Computed values

Formula & Space group & Case & Functional & Remark & Calculated VBM–CBM gap [eV] & measured \\
\hline
BeZn$_{3}$S$_{2}$Se$_{2}$ & Cmm2, no. 35 & +1% biaxial strain in the (001) plane, other dimensions held & HSE06 & - & 3.2 & - \\
alumina & P6$_{3}$/mmc, no. 194 & - & HSE06 & - & 6.2 & Al2O3 (α (sapphire), R-3c): band gap = 8.8 eV \\
V$_{3}$Zn$_{6}$AlGa$_{2}$ & C2/m, no. 12 & - & AM05 & - & 0.0 & - \\
NbRu$_{7}$ & Cmm2, no. 35 & - & GGA-PBEsol & - & 0.0 & - \\
Sc$_{2}$InGaN$_{4}$ & R3m, no. 160 & - & SCAN+rVV10 & - & 1.4 & - \\
ZrPt$_{2}$ & Immm, no. 71 & - & HSE06 & - & 0.0 & - \\
Nb$_{2}$Pd & Fmmm, no. 69 & +1% biaxial strain in the (100) plane & HSE12s & - & 0.0 & - \\
ZnPb4Se2Te3 & I-4m2 & - & HSE06 & - & 0.8 & - \\
RbZnP & P4/nmm, no. 129 & on the lattice of KZnP & GGA-PBEsol & doubtful: the gap is so narrow that the bands may be crossed or inverted & 0.0 & - \\
SrAlInSnO$_{6}$ & R3, no. 146 & +2% biaxial strain in the (11-20) plane & HSE06 & - & 4.3 & - \\
In$_{2}$SnS & I$\bar{4}$2d, no. 122 & +1.5% uniaxial strain along [110] & GGA-PBEsol & - & 0.0 & - \\
germanium nitride & P31c, no. 159 & -1.2% uniaxial strain along [11-20] & HSE06 & - & 3.9 & - \\
ScGaAlN$_{3}$ & Imm2, no. 44 & +0.75% uniaxial strain along [010] & revPBE0 & - & 3.7 & - \\
K2HfF4Cl2 & C2/m & - & HSE06 & - & 7.4 & - \\
AlB$_{4}$N$_{5}$ & Imm2, no. 44 & +1% biaxial strain in the (001) plane & GFN1-xTB (tight binding) & - & 2.9 & - \\
BeZn4SeTe4 & Imm2 & +1.5% biaxial strain in the (100) plane, other dimensions held & r²SCAN & - & 1.8 & - \\
cubic strontium titanate & Pm$\bar{3}$m, no. 221 & - & r2SCAN+D3(BJ)-ATM & - & 2.3 & band gap = 3.2 eV (cubic perovskite) \\
WNi$_{2}$ & Immm, no. 71 & -1% biaxial strain in the (001) plane & OFR2 & - & 0.0 & - \\
ordered Sn$_{0.375}$Si$_{0.625}$ & R3m, no. 160 & at 8 GPa & HSEsol & - & 0.5 & - \\
Sc$_{4}$PdNi$_{2}$Cu & R$\bar{3}$m, no. 166 & +3% shear strain between [0001] and [1-100] & rev-vdW-DF2 & - & 0.0 & - \\
Hf$_{6}$Ga$_{2}$C & P4/mmm, no. 123 & - & r²SCAN & - & 0.0 & - \\
ordered Cd$_{0.5}$Hg$_{0.5}$Te & P$\bar{4}$m2, no. 115 & 3 + 3 superlattice & HSE06 & - & 0.6 & - \\
Mg6Al2N & Fm-3m & on the lattice of Mg6In2N & HSEsol+SOC & - & 0.0 & - \\
LaTlSSe & P$\bar{6}$m2, no. 187 & on the lattice of YTlSSe & GGA-PBEsol & - & 1.2 & - \\